Calculated properties

| crystal | space group | functional | remark | mean distance from Au to its 2 nearest neighbours [Å] |
|---|---|---|---|---|
| CsLiAu$_{2}$S$_{2}$ | C2/m | DFT-PBE | doubtful | 2.345 |